Simulation summary

According to r²SCAN+SOC, a sulfur-on-tellurium substitution (S_{Te}) (site 3 of 3) in Zr₅Te₆ (#164) (on 1 of 18 sublattice sites) (remark: doubtful: it includes the strain energy of another functional's geometry) has a substitution energy E_sub of -0.92 eV. At the DFT-PBEsol level, a calcium-on-lanthanum substitution (Ca_{La}) (4-fold site) in La₃NbO₇ (#63) (dopant: Ca, 16.7%) shows a net spin magnetisation per cell of 1 Bohr magnetons and a largest on-site spin moment of 0.141 Bohr magnetons. According to DFT-PBEsol, a neutral oxygen monovacancy (V_{O}) (3-fold site) in Rb₂Na₂ThO₄ (#12) (27-atom supercell, elemental reference states) has a defect formation enthalpy ΔH_f of 5.35 eV. According to HSEsol, Mg₂Cr₂O₇(110) (#12) (14.8 Å slab) (remark: doubtful: the cells may be in different spin or electronic states, so their differences needn't come from the stated change) has an electron affinity χ of 4.37 eV.